DFT results

SnPtS2Se2 (Pm), sheet, 3 layers by DFT-LDA (remark: doubtful) -> EA 5.6 eV
HfGeO4 (I41/a), (001) surface, 5.3 Å film by r2SCAN meta-GGA -> EA 3.6 eV